DFT results

Formula  Symmetry  Case  Theory  Remark  Result  experimental value
orthorhombic Cu6Au5Pt  No. 71  V_{Cu}^{0} (next to 6 Au, 4 Cu and 2 Pt), 36-atom cell, from the pure elements  DFT-PBEsol  -  E_f 0.89 eV  -
trigonal IrLiRb2H6  No. 164  (11-20) surface, 5.9 Å film  DFT-HSE06  -  surface energy γ 0.29 J/m^2  -
orthorhombic CdAg2Ca5  No. 69  Mg_{Ag}, 1 in 8  DFT-PBEsol  -  density of states N(E) averaged over approximately E_F ± 0.4 eV 0.750 states/eV per atom  -
orthorhombic AgPt  No. 59  (010) surface, 4.7 Å film  HSEsol+SOC  doubtful: it includes the strain energy of another functional's geometry  surface energy γ 1.41 J/m^2  -
tetragonal In3ZnSr4  No. 123  (110) surface, 5.6 Å film  DFT-HSE06  -  work function 2.75 eV  -
Ga3BNP3  Amm2  -  r²SCAN+rVV10+SOC  -  calculated energy gap between occupied and unoccupied states 0.000 eV  -
CaLa3Bi4  Pm-3m  Y substituting for La, 1 in 12  SevenNet-l3i5 (machine-learned potential)  -  substitution energy E_sub 0.41 eV  -
B-Ta2O5  -  -  DFT-r2SCAN  -  calculated largest spacing between adjacent energy levels near the Fermi level 3.608 eV; calculated energy gap between occupied and unoccupied states 3.608 eV  Ta2O5 (phase not stated): band gap 4.0 eV (approximate)
monoclinic Sn5Ge7  No. 3  V_{Sn}^{0} (site 4 of 4), 24-atom cell, Sn-rich  TPSS  doubtful: it includes the strain energy of another functional's geometry  E_f 2.12 eV  -
rhombohedral Sn2Pd4YMg  No. 166  (10-10) surface, 6.7 Å film  DFT (LDA)  -  calculated VBM–CBM gap 0.00 eV  -
TlCuSe  P4/nmm  sheet, 1 layer  rev-vdW-DF2  -  CBM depth below vacuum 2.89 eV  -
tetragonal Cu2TiGe  No. 123  V_{Ti}^{0}, 32-atom cell, from the pure elements  DFT-r2SCAN  -  E_f 2.55 eV  -
trigonal GaIn4B3Sb8  No. 156  -  r²SCAN+rVV10  doubtful: it includes the strain energy of another functional's geometry  formation energy per atom 0.25 eV atom⁻¹  -
FeRu5Sn6  C2/m  -  DFT-r2SCAN  -  density of states N(E) averaged over approximately E_F ± 0.4 eV 0.609 states/eV per atom; degree of spin polarisation around E_F -30.34 %; maximum local spin moment 2.898 Bohr magnetons  -
monoclinic Sn3PbS4  No. 6  Br_{S} (site 3 of 4), 1 in 16  r²SCAN+rVV10  -  substitution energy E_sub 0.46 eV  -
rhombohedral Cu2NiPd  No. 166  -  v2-sregTM  -  density of states N(E) averaged over approximately E_F ± 0.2 eV 0.692 states/eV per atom; avg. Fermi velocity v_F 4.261 10⁵ m/s; degree of spin polarisation around E_F -23.44 %; maximum local spin moment 0.193 Bohr magnetons  -
tetragonal IrV2Ti2  No. 139  -  PET-OMAD-S (machine-learned potential)  -  arithmetic mean of the Voigt and Reuss shear moduli 53.13 GPa; Young's modulus (Voigt–Reuss–Hill average) 144.6 GPa; stiffness matrix element C11 256.8 GPa; stiffness matrix element C12 126.0 GPa; stiffness matrix element C13 129.5 GPa; stiffness matrix element C33 271.8 GPa  -
La8SiBi5  I-4  neutral Si interstitial, 28-atom cell, from the pure elements  DFT-PBEsol  -  E_f -0.06 eV  -
cubic GaCoRhFe  No. 216  (110) surface, 4.1 Å film  DFT-r2SCAN  -  work function 4.55 eV  -
monoclinic Al2CuAuTe4  No. 5  -  DFT-r2SCAN  -  volume per atom 28.6 Å^3/atom  -
tetragonal W4VTa  No. 123  Ta_{W}^{0} (next to 4 Ta, 1 V and 9 W), 24-atom cell, from the pure elements  DFT-HSE06  doubtful: it includes the strain energy of another functional's geometry  E_f 0.24 eV  -
orthorhombic Sc2YN3  No. 59  -  PET-OMAD-S (machine-learned potential)  -  volume per atom 12.2 Å^3/atom  -
Sc2O2ClBr  Pmm2  sheet, 3 layers  HSE06+D3  doubtful  CBM depth below vacuum 3.53 eV  -
Al7P6As  R3m  neutral P vacancy (site 5 of 6), 56-atom cell  TASK  -  maximum local spin moment 0.088 Bohr magnetons  -